First-principles data

formula & symmetry & method & remark & net spin moment [μB/atom] \\
\hline
Sr$_3$GdAl$_8$ & R3m & r²SCAN+rVV10 & the magnetic order is undecided & 0.00 \\
sodium thallide (NaTl) & P6$_3$/mmc & optB86b-vdW & - & 0.00 \\
Mg$_{16}$W$_7$MoO$_{40}$ & Fmm2 & r²SCANh & - & 0.00 \\
MnTa$_2$Te$_6$ & C2/m & r²SCAN+rVV10 & the magnetic order is undecided & 0.00 \\
Cu2Hg3S4 & C2/c & r²SCAN & - & 0.00 \\
niobium germanium carbide MAX phase & P6$_3$/mmc & r²SCAN & - & 0.00 \\
Sc3AsTe & P21/m & r²SCAN+rVV10 & the magnetic order is undecided & 0.00 \\
Rb$_2$Ba$_3$I$_8$ & C2/m & r²SCAN+rVV10 & - & 0.00 \\
MgRh$_6$SiP$_3$ & P$\bar{6}$m2 & r²SCAN+rVV10 & - & 0.00 \\
strontium monofluorophosphate (SrPO$_3$F) & P2$_1$/c & HSE & - & 0.00 \\
Bi$_4$GeS$_7$ & P$\bar{3}$m1 & HSE06+D3 & - & 0.00 \\
CaMgSb & P4/nmm & GGA-PBEsol & - & 0.00 \\
FeCo$_7$ & Im$\bar{3}$m & r²SCAN+rVV10 & - & 2.04 \\
KLuMgSe$_3$ & Cmcm & r²SCAN & - & 0.00 \\
ordered In$_{0.5}$Ga$_{1.5}$O$_3$ & P$\bar{1}$ & HSE & - & 0.00 \\
KPrTiO$_4$ & P$\bar{4}$2$_1$m & r²SCAN & 4f moments left out & 0.00 \\
moganite-type aluminum phosphate & P2/c & r²SCAN & - & 0.00 \\
WMoO4 & P-1 & r²SCANh & - & 0.00 \\
Pb7BeTi8O24 & Pm & B3LYP & - & 0.00 \\
YIn2S4 & R-3m & r²SCAN+rVV10 & - & 0.00 \\
Hf$_5$CuPb$_3$ & P6$_3$/mcm & r²SCAN & - & 0.00 \\
Be$_2$SnSiAs$_4$ & I$\bar{4}$ & r²SCAN & - & 0.00 \\
cubic boron antimonide & - & r²SCAN & - & 0.00 \\
Rh4SnSb & Pmc21 & r²SCAN & - & 0.00 \\
Mo$_{24}$InSi$_7$ & Im$\bar{3}$ & r²SCAN & - & 0.00 \\
Nd8NiGa7O24 & P-1 & r²SCAN+U & 4f moments left out; the magnetic order is undecided & 0.03 \\
Sc5Bi4Se & I4/m & r²SCAN+rVV10 & - & 0.00 \\
Ag$_2$CdSiS$_4$ & I$\bar{4}$2m & r²SCAN+rVV10 & - & 0.00 \\
Tb$_2$AgZn & P4/mmm & r²SCAN+rVV10 & 4f moments left out & 0.00 \\
La$_6$Sn$_3$O$_2$ & C2/m & r²SCAN & - & 0.13 \\
lead diselenide (PbSe$_2$) & I4/mcm & r²SCAN+rVV10 & - & 0.00 \\
Ca$_3$Hf$_2$O$_7$ & Cmc2$_1$ & r²SCAN & - & 0.00 \\